Calculated properties

At the HSE12s+SOC level, Ti3S2Se3Te [P3m1] shows a D(E) averaged from about 0.2 eV below to about 0.2 eV above E_F of 0.222 states/eV per atom.
According to mBEEF, Dy2AsO2 [I4/mmm] (on the lattice of Sc2AsO2) has a D(E) averaged from about 0.2 eV below to about 0.2 eV above E_F of 0.454 states/eV per atom, a spin polarisation of the electronic states near the Fermi level of -68.62 % and a highest spin moment of any atom of 4.666 Bohr magnetons.
At the GGA-PBEsol level, Cs2RbWF6 [Fm-3m] shows a D(E) averaged from about 0.2 eV below to about 0.2 eV above E_F of 1.611 states/eV per atom.
At the rMS-RPBEl level, hexagonal NbRu3Co2 [P-6m2] shows a D(E) averaged from about 0.2 eV below to about 0.2 eV above E_F of 1.021 states/eV per atom, a spin polarisation of the electronic states near the Fermi level of 10.28 % and a highest spin moment of any atom of 1.336 Bohr magnetons.
At the rev-vdW-DF2 level, InTiPt6 [P4/mmm] shows a D(E) averaged from about 0.2 eV below to about 0.2 eV above E_F of 0.549 states/eV per atom.
At the OFR2 level, Sc2PdAl6 [P-3m1] shows a D(E) averaged from about 0.2 eV below to about 0.2 eV above E_F of 0.474 states/eV per atom.
At the HSE06 hybrid DFT level, TiV2Au [F-43m] (on the lattice of TiV2Ir) shows a D(E) averaged from about 0.2 eV below to about 0.2 eV above E_F of 0.917 states/eV per atom and an average Fermi velocity of 2.876 10⁵ m/s.
At the HSE03 level, Nd2AuZnSi2 [P-6m2] (remark: doubtful: the cell isn't fully relaxed) shows a D(E) averaged from about 0.2 eV below to about 0.2 eV above E_F of 0.399 states/eV per atom, a spin polarisation of the electronic states near the Fermi level of 30.40 % and a highest spin moment of any atom of 3.216 Bohr magnetons.
At the HSE06 hybrid DFT level, monoclinic RuAl [Pm] shows a D(E) averaged from about 0.2 eV below to about 0.2 eV above E_F of 0.416 states/eV per atom.
According to GGA-PBEsol, trigonal BaScCu2Si2 [P-3m1] has a D(E) averaged from about 0.2 eV below to about 0.2 eV above E_F of 0.417 states/eV per atom, a Voigt–Reuss–Hill shear modulus of 50.18 GPa, a Young's modulus (Voigt–Reuss–Hill average) of 124.0 GPa, an elastic constant C11 of 175.1 GPa, an elastic constant C12 of 42.25 GPa and an elastic constant C13 of 38.83 GPa.
According to HSE06+D3(BJ), trigonal Ti3SSe3Te2 [P3m1] has a D(E) averaged from about 0.2 eV below to about 0.2 eV above E_F of 0.246 states/eV per atom.
According to HSEsol, orthorhombic Sr2CdSi [Amm2] (with the lattice vectors of Sr2InSi) has a D(E) averaged from about 0.2 eV below to about 0.2 eV above E_F of 0.479 states/eV per atom and an average Fermi velocity of 2.894 10⁵ m/s.
At the DFT-LDA level, monoclinic ZrNbW2C2 [Pm] shows a D(E) averaged from about 0.2 eV below to about 0.2 eV above E_F of 0.398 states/eV per atom.
According to GGA-PBEsol, tetragonal W3Si4 [I4/mmm] has a D(E) averaged from about 0.2 eV below to about 0.2 eV above E_F of 0.166 states/eV per atom, a Voigt–Reuss–Hill shear modulus of 189.4 GPa, a Young's modulus (Voigt–Reuss–Hill average) of 452.0 GPa, an elastic constant C11 of 412.1 GPa, an elastic constant C12 of 163.8 GPa and an elastic constant C13 of 140.6 GPa.
At the AM05+SOC level, TaAg2Cu3 [P4mm] shows a D(E) averaged from about 0.2 eV below to about 0.2 eV above E_F of 0.504 states/eV per atom.
According to HSE06 hybrid DFT, trigonal TaNbW2C2 [P3m1] has a D(E) averaged from about 0.2 eV below to about 0.2 eV above E_F of 0.305 states/eV per atom.